First-principles data

When H interstitial in amorphous Sn-Zn-O (Sn:Zn = 1:2) (N = 154 atoms, sample 6, EF − E_CBM = 0, with respect to ½H2) is calculated with HSE06 (relaxed in HSE06) (remark: a learned potential made the glass; not checked against measurements), the defect formation energy at the lowest-energy site, q = +1 is -0.93 eV, the defect formation energy at the lowest-energy site (q = -1, only the hydride counted for q = -1) is 0.47 eV and the E_form at the most stable site (OH beside 2 trapped e⁻, q = -1) is 0.01 eV.

We ran HISS on V_O in a-In-Ga-Zn-O (In:Ga:Zn = 2:1:3) (N = 162 atoms, sample 7, EF − E_CBM = 0, with respect to ½O2) (remark: a learned potential made the glass; not checked against measurements) and found that its defect formation energy at the lowest-energy site, q = +2 is 2.96 eV.

We ran HISS on a-SnO2 with interstitial H (N = 156 atoms, sample 1, EF − E_CBM = 0, with respect to ½H2) (remark: a learned potential made the glass; not checked against measurements) and found that its defect formation energy at the lowest-energy site, q = +1 is -1.52 eV and its defect formation energy at the lowest-energy site (q = -1, only the hydride counted for q = -1) is 0.11 eV.